Computed values

WNi2Zn3 (P4/mmm) by HISS -> calculated VBM–CBM gap 0.0 eV
Pb4CaO5 (I4/m) by MACE-MPA-0 (machine-learned potential) -> C44 28.38 GPa, Poisson's ratio νH in the Hill approximation 0.307, vL (polycrystal) 3.078 km s⁻¹, transverse wave speed cT in a polycrystalline solid 1.624 km s⁻¹, Debye characteristic temperature from elastic data 201.9 K
Sc3Ni2Ag (P4/mmm) by PBEsol+DMFT -> max. long-lived d moment (PM state) 0.065 μ_B, highest instantaneous on-site magnetic moment of the d electrons 1.017 μ_B, quasiparticle mass renormalisation 1.107
Y5Ga4 (C2/m) by DFT (PBEsol) -> atomic volume 24 Å³/atom
LuGaO3 (Pm-3m) by vdW-DF-C09 -> formation enthalpy -2.7 eV per atom
Ti12FeCo3 (C2/m), -3% biaxial strain in the (001) plane by EAM (force field) -> atomic volume 15 Å³/atom
SnGe2SiO8 (P-4) by MACE-MPA-0 (machine-learned potential) -> C44 9.31 GPa, Poisson's ratio νH in the Hill approximation 0.276, vL (polycrystal) 3.817 km s⁻¹, transverse wave speed cT in a polycrystalline solid 2.125 km s⁻¹, Debye characteristic temperature from elastic data 269.1 K
Co4Ni4N (I4/mmm), uniaxial [001] strain of +1.2% by SevenNet-l3i5 (machine-learned potential) -> strain-induced change in total energy 1.230 meV atom⁻¹, longitudinal stress in uniaxial tension (+) or compression (−) 3.231 GPa
NbFeGa5 (P4/mmm) by DFT (PBEsol) -> atomic volume 15 Å³/atom
YPd5Se (P4/mmm) by HSE06 hybrid DFT -> calculated VBM–CBM gap 0.0 eV
Ag2Cu2AlInGa2Se4Te4 (C2), biaxially strained by +2% in the (100) plane by r2SCAN meta-GGA -> unit-cell parameter a 8.431 Å, b-axis length 12.07 Å, length of lattice vector c 8.640 Å, ρ 5.479 g/cm3, mean NN distance 2.538 Å, shortest Ag–neighbor distance in the first coordination shell 2.653 Å
LiMgLa2Ru2Si4 (C222), biaxially strained by -1.5% in the (001) plane by DFT-LDA -> mean density of states in a window of roughly ±0.2 eV centred on EF 0.732 states/eV per atom